formula & symmetry & system & theory & remark & result & experiment \\
\hline
HfGe4O10 & C2/m & - & HSE06 & - & calculated band gap 5.67 eV & - \\
strontium calcium nitride SrCa$_2$N$_2$ & Ibca, no. 73 & - & r2SCAN+U & - & volume 19.9 Å³/atom & - \\
Be$_2$MgTe$_2$Se & P3m1, no. 156 & - & r2SCAN+rVV10 & - & energy of formation -0.77 eV/atom & - \\
alumina & P$\bar{3}$m1, no. 164 & spin polarisation off & r2SCAN+rVV10 & - & energy of formation -3.12 eV/atom & Al2O3 (α, R-3c): formation enthalpy = -1675.7 kJ/mol \\
Hf2TiTa5Au2 & Pmma & - & PBEsol & - & bulk modulus 173 GPa & - \\
Nb$_4$ZrSi$_2$Sb & I4/mcm, no. 140 & neutral Nb vacancy, Nb-rich regime & r2SCAN & - & defect formation energy 2.46 eV & - \\
yttrium ruthenium oxide Y$_6$RuO$_{12}$ & R$\bar{3}$, no. 148 & - & r2SCAN & - & bulk modulus 153 GPa & - \\
Ba$_2$Li$_2$AsP(121) slab & Pmmn, no. 59 & - & r2SCAN & - & surface energy 0.62 J/m2 & - \\
PrNiIn2 & Cmcm & (135) surface & r2SCAN & on (135), next to Ni and Pr & energy of CH4's fragments side by side in r2SCAN 0.01 eV & - \\
B2 potassium iodide & - & - & G0W0@r2SCAN & - & calculated band gap by G0W0 5.74 eV & KI (Fm-3m): band gap = 6.3 eV (direct) \\
Cu$_2$Bi$_2$Pb$_2$O$_4$TeSe & Pmma, no. 51 & - & r2SCAN+rVV10 & - & calculated excess of a free layer's least direct gap over its band gap 0.20 eV; depth of a free layer's highest filled level below the vacuum's 2.67 eV; step in the vacuum level across a free layer 0.00 eV; calculated excess of a free layer's band gap over the crystal's 0.40 eV; net moment of a free layer 0 μB per nm² & - \\
cesium yttrium telluride CsY$_2$Te$_3$ & P$\bar{6}$m2, no. 187 & - & r2SCAN+rVV10 & - & shear modulus 21 GPa; Young's modulus 52 GPa & - \\
RuTeSe & P2$_1$3, no. 198 & - & r2SCAN+rVV10 & - & density 8.60 g/cm³; energy above competing phases 12 meV/atom; cohesive energy 4.41 eV/atom & - \\
yttrium bismuth oxide Y$_3$Bi$_5$O$_{12}$ & Fmm2, no. 42 & - & r2SCAN & - & net moment 0.00 μB/atom & - \\
Ba-Zn-Bi compound Ba$_7$Zn$_2$Bi & P1, no. 1 & - & r2SCAN & - & energy of formation -0.35 eV/atom & - \\
silver rhodium sulfide AgRhS$_2$ & R3m, no. 160 & - & HSE06 & - & volume 18.1 Å³/atom & - \\